DFT results

Q: What does r2SCAN give for an O atom (bonded to 2 In and 1 Ga; 2.73 Å from the defect) at interstitial H (charge +1; as a hydroxyl; nearest metals In at 2.4 Å, Zn at 2.5 Å, Zn at 2.6 Å, In at 2.6 Å and Ga at 2.7 Å) in glassy InGaZnO$_{4}$ (remark: not checked against measurements; a learned potential made the glass; without the cell's charged background, about 0.2 eV higher per unit of positive charge; with the core hole its sign may differ)?
A: The initial-state O 1s binding-energy shift (relative to its element's mean in the defect-free film) is -0.21 eV and the initial-state O 1s binding-energy shift (relative to the same atom without the defect) is 0.14 eV.

Q: What does r2SCAN give for an O atom (bonded to 2 In and 1 Zn; to 2 In and 2 Zn without the defect; 2.40 Å from the defect) at an O vacancy (charge +2; the missing O was bonded to 3 In and 1 Zn; nearest metals In at 2.3 Å, In at 2.3 Å, Zn at 2.6 Å, In at 2.6 Å and In at 3.7 Å) in amorphous In-Ga-Zn oxide (In:Ga:Zn = 5:1:3) (remark: not checked against measurements; a learned potential made the glass; without the cell's charged background, about 0.2 eV higher per unit of positive charge; with the core hole its sign may differ)?
A: The initial-state O 1s binding-energy shift (relative to its element's mean in the defect-free film) is 0.33 eV and the initial-state O 1s binding-energy shift (relative to the same atom without the defect) is 0.56 eV.

Q: What does r2SCAN give for an O atom (bonded to 1 Ga and 3 Zn; 2.57 Å from the defect) at an O vacancy (charge 0; the missing O was bonded to 1 Ga and 2 Zn; nearest metals Ga at 1.6 Å, Zn at 1.7 Å, Zn at 2.4 Å, Zn at 2.8 Å and Zn at 2.8 Å) in a-GaZnO (Ga:Zn = 1:5) (remark: not checked against measurements; a learned potential made the glass; with the core hole its sign may differ)?
A: The initial-state O 1s binding-energy shift (relative to its element's mean in the defect-free film) is 0.54 eV and the initial-state O 1s binding-energy shift (relative to the same atom without the defect) is -0.03 eV.

Task: estimate the r2SCAN result for an O atom (bonded to 2 In and 1 Zn; to 2 In and 2 Zn without the defect; 3.03 Å from the defect) at interstitial H (charge -1; as a hydroxyl; nearest metals In at 2.5 Å, In at 2.6 Å, In at 2.8 Å, Zn at 2.8 Å and Ga at 3.0 Å) in amorphous indium gallium zinc oxide with an atomic ratio of In:Ga:Zn = 1:1:2 (remark: not checked against measurements; a learned potential made the glass; metals trap two of the electrons, and in HSE06 such forms are almost never as stable as charge +1; includes a lasting rearrangement of the glass; without the cell's charged background, about 0.2 eV higher per unit of positive charge; with the core hole its sign may differ).
Answer: initial-state O 1s binding-energy shift (relative to its element's mean in the defect-free film) -0.67 eV and initial-state O 1s binding-energy shift (relative to the same atom without the defect) -0.02 eV

Q: What does r2SCAN give for an O atom (bonded to 2 In and 2 Zn; 3.40 Å from the defect) at an O vacancy (charge 0; the missing O was bonded to 2 In and 1 Ga; nearest metals In at 1.7 Å, In at 2.3 Å, Ga at 2.4 Å, Ga at 3.1 Å and Zn at 3.5 Å) in amorphous indium gallium zinc oxide with an atomic ratio of In:Ga:Zn = 3:1:2 (remark: not checked against measurements; a learned potential made the glass; it may ionize in a larger cell; with the core hole its sign may differ)?
A: The initial-state O 1s binding-energy shift (relative to its element's mean in the defect-free film) is -0.24 eV and the initial-state O 1s binding-energy shift (relative to the same atom without the defect) is -0.23 eV.

Task: estimate the r2SCAN result for an O atom (bonded to 4 Zn; 3.37 Å from the defect) at an O vacancy (charge +2; the missing O was bonded to 1 In and 3 Zn; nearest metals In at 2.1 Å, Zn at 2.3 Å, Zn at 2.7 Å, Zn at 3.1 Å and Zn at 3.2 Å) in amorphous In-Zn oxide (In:Zn = 1:3) (remark: not checked against measurements; a learned potential made the glass; without the cell's charged background, about 0.2 eV higher per unit of positive charge; with the core hole its sign may differ).
Answer: initial-state O 1s binding-energy shift (relative to its element's mean in the defect-free film) 0.51 eV and initial-state O 1s binding-energy shift (relative to the same atom without the defect) 0.37 eV

Q: What does r2SCAN give for an O atom (of a hydroxyl; neighbours Zn at 1.95 Å (which has 4 O), Zn at 2.00 Å (4 O), Zn at 2.33 Å (5 O); H at 0.976 Å; 0.98 Å from the defect) at interstitial H (charge -1; as a hydroxyl; nearest metals Zn at 2.3 Å, Zn at 2.4 Å, Ga at 2.4 Å, Zn at 2.7 Å and Zn at 2.9 Å) in amorphous indium gallium zinc oxide with an atomic ratio of In:Ga:Zn = 1:3:6 (remark: not checked against measurements; a learned potential made the glass; metals trap two of the electrons, and in HSE06 such forms are almost never as stable as charge +1; without the cell's charged background, about 0.2 eV higher per unit of positive charge; with the core hole its sign may differ)?
A: The initial-state O 1s binding-energy shift (relative to its element's mean in the defect-free film) is 0.90 eV and the initial-state O 1s binding-energy shift (relative to the same atom without the defect) is 0.80 eV.

Task: estimate the r2SCAN result for an O atom (bonded to 3 In and 2 Zn; to 3 In and 1 Zn without the defect; 2.37 Å from the defect) at an O vacancy (charge 0; the missing O was bonded to 2 In and 2 Zn; nearest metals Zn at 2.1 Å, In at 2.3 Å, Zn at 2.3 Å, In at 2.5 Å and Zn at 2.9 Å) in amorphous indium gallium zinc oxide with an atomic ratio of In:Ga:Zn = 5:1:6 (remark: not checked against measurements; a learned potential made the glass; it may ionize in a larger cell; with the core hole its sign may differ).
Answer: initial-state O 1s binding-energy shift (relative to its element's mean in the defect-free film) 0.04 eV and initial-state O 1s binding-energy shift (relative to the same atom without the defect) 0.52 eV